| Crystal | System | Theory | Remark | Stable charge with the Fermi level at the VBM of In0.5Ga0.5As [e] | Stable charge with the Fermi level at the CBM of In0.5Ga0.5As [e] |
|---|---|---|---|---|---|
| As dangling bond (backed by one As, one Ga and one In) with added H near the interface of Al2O3 on As-terminated In0.5Ga0.5As(001) | at a depth of 0.9 Å in In₀.₅Ga₀.₅As, measured from interface 1 between its upper As-terminated (001) face and Al₂O₃ | HISS | one site in one model; shallow levels aren't counted; a lower structure may be missing; includes a wider rearrangement of the stack; the defect moves or rebonds away from this site | 0.00 | -2 |